Simulation summary

- 2D heterostructure GaS/WTeSe: r²SCAN+rVV10 interface binding energy 14.9 meV Å⁻², separation between the two sheets 3.51 Å, interface dipole (ID) -0.0443 eV
- ZrS3 on MoS2: r²SCAN+rVV10 interface binding energy 17.4 meV Å⁻², separation between the two sheets 3.35 Å, interface dipole (ID) -0.0474 eV
- HfNCl on ZrNI: r²SCAN+rVV10 interface binding energy 13.9 meV Å⁻², separation between the two sheets 3.57 Å, interface dipole (ID) -0.0395 eV
- BiOCl on HfS3: r²SCAN+rVV10 interface binding energy 13.7 meV Å⁻², separation between the two sheets 3.36 Å, interface dipole (ID) -0.0111 eV
- 2D heterostructure GaS/MoSeTe: r²SCAN+rVV10 interface binding energy 14.5 meV Å⁻², separation between the two sheets 3.76 Å, interface dipole (ID) -0.00562 eV
- 2D heterostructure PtSeTe/InSe: r²SCAN+rVV10 interface binding energy 12.9 meV Å⁻², separation between the two sheets 3.65 Å, interface dipole (ID) -0.0656 eV
- 2D heterostructure Sb$_2$Te$_3$/phosphorene: r²SCAN+rVV10 interface binding energy 17.4 meV Å⁻², separation between the two sheets 3.44 Å, interface dipole (ID) -0.0956 eV
- 2D heterostructure BiOCl/HfNI: r²SCAN+rVV10 interface binding energy 13.2 meV Å⁻², separation between the two sheets 3.49 Å, interface dipole (ID) -0.0151 eV
- 2D heterostructure MoSTe/PtSTe: r²SCAN+rVV10 interface binding energy 16.1 meV Å⁻², separation between the two sheets 3.96 Å, interface dipole (ID) -0.109 eV
- 2D heterostructure MgCl$_2$/MgPSe$_3$: r²SCAN+rVV10 interface binding energy 9.82 meV Å⁻², separation between the two sheets 3.50 Å, interface dipole (ID) -0.0702 eV
- 2D heterostructure WSi$_2$N$_4$/PtSe$_2$: r²SCAN+rVV10 interface binding energy 16.8 meV Å⁻², separation between the two sheets 3.45 Å, interface dipole (ID) -0.163 eV
- 2D heterostructure Mg(OH)$_2$/PdSe$_2$: r²SCAN+rVV10 interface binding energy 13.2 meV Å⁻², separation between the two sheets 2.32 Å, interface dipole (ID) -0.247 eV
- 2D heterostructure WSe$_2$/ZrSe$_3$: r²SCAN+rVV10 interface binding energy 17.2 meV Å⁻², separation between the two sheets 3.53 Å, interface dipole (ID) 0.00274 eV
- 2D heterostructure WSe$_2$/Bi$_2$Te$_3$: r²SCAN+rVV10 interface binding energy 15.2 meV Å⁻², separation between the two sheets 3.59 Å, interface dipole (ID) -0.0374 eV
- 2D heterostructure HfSSe/PdSe$_2$: r²SCAN+rVV10 interface binding energy 14.2 meV Å⁻², separation between the two sheets 3.30 Å, interface dipole (ID) 0.0473 eV
- 2D heterostructure BiOBr/PtTeS: r²SCAN+rVV10 interface binding energy 12.6 meV Å⁻², separation between the two sheets 3.39 Å, interface dipole (ID) -0.121 eV
- 2D heterostructure PtS$_2$/Mo$_{0.5}$W$_{0.5}$Se$_2$: r²SCAN+rVV10 interface binding energy 16.3 meV Å⁻², separation between the two sheets 3.44 Å, interface dipole (ID) 0.107 eV
- MoTe2 on MoSi2N4: r²SCAN+rVV10 interface binding energy 18.7 meV Å⁻², separation between the two sheets 3.61 Å, interface dipole (ID) 0.147 eV
- HfSe2 on In2Se3-oct: r²SCAN+rVV10 interface binding energy 13.2 meV Å⁻², separation between the two sheets 3.47 Å, interface dipole (ID) -0.0378 eV
- 2D heterostructure CF/SnS$_2$: r²SCAN+rVV10 interface binding energy 12.7 meV Å⁻², separation between the two sheets 3.05 Å
- 2D heterostructure WSSe/MgPSe$_3$: r²SCAN+rVV10 interface binding energy 14.5 meV Å⁻², separation between the two sheets 3.54 Å, interface dipole (ID) 0.0263 eV
- 2D heterostructure GaS/SnSb$_2$Te$_4$: r²SCAN+rVV10 interface binding energy 13.4 meV Å⁻², separation between the two sheets 3.54 Å, interface dipole (ID) 0.0110 eV
- MoSeTe on PtSeS: r²SCAN+rVV10 interface binding energy 16.4 meV Å⁻², separation between the two sheets 3.60 Å, interface dipole (ID) -0.278 eV
- 2D heterostructure CaFI/Bi$_2$Se$_3$: r²SCAN+rVV10 interface binding energy 10.9 meV Å⁻², separation between the two sheets 3.62 Å, interface dipole (ID) -0.0588 eV